Computed values

compound  space group  system  theory  remark  result
Na3Cu3P2Se4S4  P1  -  GGA-PBEsol  -  CBM effective mass 0.25 m0
In3GaN4  P-4m2  gallium-site boron, on 1 of 8 sublattice sites  HSE06  doubtful: it includes the strain energy of another functional's geometry  substitutional energy 1.51 eV
Zn2SnSiN4  Pmn21  -  r2SCAN+D3(BJ)-ATM  -  calculated minimum direct energy gap 1.639 eV
La2YIrO7  Ama2  -  HISS  doubtful  calculated bandgap 1.50 eV
Ta2CrRu  Fm-3m  -  GGA-PBEsol  -  N(E) within ~0.4 eV of E_F 0.419 states/eV per atom
ScNi4As2(001) slab  P42/mnm  film 5.6 angstroms in thickness  r²SCAN  -  mean nearest-neighbor separation 2.359 Å; slab thickness d between the centres of the outermost atoms 4.016 Å; shortest interatomic distance d_min 2.260 Å
InGa2AsSb2  Pm  Si substituting for As (next to 4 Ga), 1 in 4  SOGGA11  -  calculated energy gap between occupied and unoccupied states 0.000 eV
VPt  P4/mmm  (101) surface, 15.4 Å film  r2SCAN+D3(BJ)-ATM  -  γ_surf 2.67 J/m²
SrTeF6(100) slab  C2/m  film 4.5 angstroms in thickness  LDA  doubtful: it includes the strain energy of another functional's geometry  γ_surf 0.35 J/m²
kesterite Ag2ZnGeSe4  -  -  r²SCAN  -  lattice parameter a 6.007 Å; cell length c 11.01 Å
CaRuAsF(100) slab  P4/nmm  film 4.0 angstroms in thickness  GGA-PBEsol  -  γ_surf 1.26 J/m²
Pd5Ag4Zn(110) slab  P4/mmm  film 4.0 angstroms in thickness  r²SCAN  -  mean nearest-neighbor separation 2.688 Å; slab thickness d between the centres of the outermost atoms 2.415 Å; shortest interatomic distance d_min 2.531 Å
Na3LiO4  Cm  -  GGA-PBEsol  doubtful  directional harmonic mean hole mass ⟨1/m_h*⟩⁻¹ 3.742 m0
Rb2RhF6  P-3m1  rubidium-site barium, on 1 of 6 sublattice sites  HLE16  -  net spin magnetization integrated over the cell 1.998 μ_B; largest on-site spin moment 0.507 μ_B
TiWO3(100) slab  C2/m  film 5.2 angstroms in thickness  r²SCAN  -  N(E) within ~0.2 eV of E_F 0.546 states/eV per atom
CuGaSn2O6  R3  -  r²SCAN  -  N(E) within ~0.4 eV of E_F 0.593 states/eV per atom
HfTiGe2O8  Imm2  neutral hydrogen interstitial, supercell of 24 atoms  AM05  doubtful  net spin magnetization integrated over the cell 0.037 μ_B; largest on-site spin moment 0.021 μ_B
SrCa7  Fm-3m  strontium-site lanthanum, on 1 of 4 sublattice sites  r2SCAN-L  -  N(E) within ~0.4 eV of E_F 1.231 states/eV per atom
Ca2CdSb2  Cmc21  -  GGA-PBEsol  doubtful: the gap is so narrow that the bands may be crossed or inverted  calculated minimum direct energy gap 0.364 eV
La3RhSe2  -  (001) film, about 9 Å thick (on the ordered crystal's own axes)  GGA-PBEsol  -  work function 2.84 eV
Sr6SeTe5  C2/m  (010) surface, 6.9 Å film  HSE12s  -  calculated bandgap 1.67 eV
NaO(11-20) slab  P63/mmc  film 9.2 angstroms in thickness  r²SCAN  -  calculated bandgap 2.13 eV
Sc2Ir3Rh3B4  P2/m  iridium-site ruthenium (site 1 of 2), on 1 of 6 sublattice sites  r2SCAN+rVV10  -  substitutional energy 0.01 eV
wurtzite-stannite Ag2HgSnSe4  -  silver-site molybdenum, on 1 of 8 sublattice sites  HSE06  doubtful: it includes the strain energy of another functional's geometry  substitutional energy 2.23 eV